With r2SCAN+rVV10, we obtain for polar orthorhombic (Pca21) ZrO2 with Ho on 18.8% of the cation sites and compensating vacancies on 4.69% of the O sites (stress-free, one quasi-random Zr26Ho6O61 cell) (remark: the polar phase is strongly distorted; a more distorted form of the stress-free polar phase is lower) a mean Born effective charge of Ho of 3.92 e, a mean Born effective charge of Zr of 5.29 e and a mean Born effective charge of O of -2.64 e.